First-principles data

| Compound | Space group | Case | Theory | Result |
|---|---|---|---|---|
| HfZr₂TiO₈ | I-4, tetragonal | neutral V(Zr) center (4-fold site), supercell of 24 atoms | GGA-PBEsol | cell spin magnetic moment 4 μB; largest single-site spin moment (m_max) 0.531 μB |
| Al1 B2 Sb3 | Cm | Zn atom occupying a B lattice site, on 1 of 10 sublattice sites | DFT-LDA | calculated largest energy gap near the Fermi level 0.328 eV; calculated E_LUMO − E_HOMO 0.000 eV |